Simulation summary

hexagonal LaRh<sub>6</sub>Sb<sub>4</sub> (lanthanum rhodium antimonide) (P-6m2), (20-21)-oriented surface / r2SCAN / specific surface energy 1.14 J/m2